DFT results

Q: What does DFT (r2SCAN) give for Sc at the Σ17 (530)[001] symmetric tilt boundary in bcc Mo (one impurity atom per 0.87 nm²) (remark: only its sign was checked against measurements)?
A: The Rice-Wang embrittlement energy per solute atom, signed negative for embrittlers and positive for cohesion enhancers, solute at its lowest-energy site on either fracture surface is -1.22 eV and the Δ(2γ_int), solute at its most stable site on either fracture surface is -0.23 J/m².